When the band of the O-H stretch of hydrogen-bonded OH bonded to Si (the lower in wavenumber of 2 such; one mode per cell) at the reacting site before the step O-H* + SiMe3(NC4H8) → O-SiMe2(NC4H8)* + CH4 on a-SiO2 with 4.1 surface OH sites per nm² (1.5 nm² supercell) is calculated with rev-vdW-DF2 (remark: such values missed their lab check in r2SCAN+rVV10; one small patch, and a learned potential made the glass), the wave number (harmonic) is 3373 cm⁻¹.